Calculated properties

WCp2H2 adsorbed on hydroxylated α-Al2O3(0001), with 15.3 bridging OH per nm², molecular adsorption, coverage 0.73 nm⁻² by r2SCAN+rVV10 -> closest nonbonded contact between adsorbate W and surface H 2.81 Å
W(NtBu)2(NMe2)2 adsorbed on α-cristobalite SiO2(101) with 4.9 Si-CH3 per nm², molecular adsorption, coverage 0.61 nm⁻² by r2SCAN+rVV10 -> closest nonbonded contact between adsorbate W and surface H 3.49 Å
WF6 adsorbed on TiN(111), with a full layer of NH in the places of the next N, coverage 1.08 per nm², intact by r2SCAN+rVV10 (remark: an idealized termination) -> closest nonbonded contact between adsorbate W and surface H 3.22 Å, largest change in W–F bond distance upon adsorption 0.067 Å
WF6 adsorbate on θ-TaN(0001) with 100% NH occupancy of the next N layer sites, molecular adsorption, coverage 1.12 nm⁻² by r2SCAN+rVV10 (remark: the program warned about an electronic state; an idealized termination) -> closest nonbonded contact between adsorbate W and surface H 3.26 Å, largest change in W–F bond distance upon adsorption 0.059 Å